Computed values

Formula  Space group  Functional  Result
Mg$_3$VO$_4$  No. 65  r²SCAN+U  rms displacement at 298 K (Mg, a) 0.064 Å; rms displacement at 298 K (Mg, b) 0.064 Å; rms displacement at 298 K (Mg, c) 0.063 Å; rms displacement at 298 K (V, a) 0.053 Å; rms displacement at 298 K (V, b) 0.053 Å; rms displacement at 298 K (V, c) 0.058 Å
BaCa3Ge2  Pmc21  DFT (r2SCAN)  rms displacement at 298 K (Ba, a) 0.121 Å; rms displacement at 298 K (Ba, b) 0.126 Å; rms displacement at 298 K (Ba, c) 0.112 Å; rms displacement at 298 K (Ca, a) 0.134 Å; rms displacement at 298 K (Ca, b) 0.121 Å; rms displacement at 298 K (Ca, c) 0.135 Å
PtSiSb  P21/c  DFT (r2SCAN)  rms displacement at 298 K (Sb, a) 0.066 Å; rms displacement at 298 K (Sb, b) 0.063 Å; rms displacement at 298 K (Sb, c) 0.067 Å
TlBa3US6  R-3c  r²SCAN+rVV10  rms displacement at 298 K (Tl, c) 0.118 Å; rms displacement at 298 K (Tl, perpendicular to c) 0.165 Å; rms displacement at 298 K (Ba, c) 0.111 Å; rms displacement at 298 K (Ba, perpendicular to c) 0.106 Å; rms displacement at 298 K (U, c) 0.087 Å; rms displacement at 298 K (U, perpendicular to c) 0.081 Å
Na$_3$GeTe$_3$  No. 14  r²SCAN+rVV10  rms displacement at 298 K (Na, a) 0.183 Å; rms displacement at 298 K (Na, b) 0.232 Å; rms displacement at 298 K (Na, c) 0.221 Å; rms displacement at 298 K (Ge, a) 0.119 Å; rms displacement at 298 K (Ge, b) 0.123 Å; rms displacement at 298 K (Ge, c) 0.135 Å
AgMnPdO4  Imma  r²SCAN+U  rms displacement at 298 K (Ag, a) 0.121 Å; rms displacement at 298 K (Ag, b) 0.101 Å; rms displacement at 298 K (Ag, c) 0.096 Å; rms displacement at 298 K (Mn, a) 0.080 Å; rms displacement at 298 K (Mn, b) 0.076 Å; rms displacement at 298 K (Mn, c) 0.081 Å
α-praseodymium metaborate  -  DFT (r2SCAN)  rms displacement at 298 K (Pr, a) 0.066 Å; rms displacement at 298 K (Pr, b) 0.065 Å; rms displacement at 298 K (Pr, c) 0.070 Å; rms displacement at 298 K (B, a) 0.073 Å; rms displacement at 298 K (B, b) 0.068 Å; rms displacement at 298 K (B, c) 0.080 Å
Gd6IrO12  R-3  DFT (r2SCAN)  rms displacement at 298 K (Gd, c) 0.066 Å; rms displacement at 298 K (Gd, perpendicular to c) 0.068 Å; rms displacement at 298 K (Ir, c) 0.054 Å; rms displacement at 298 K (Ir, perpendicular to c) 0.055 Å; rms displacement at 298 K (O, c) 0.079 Å; rms displacement at 298 K (O, perpendicular to c) 0.081 Å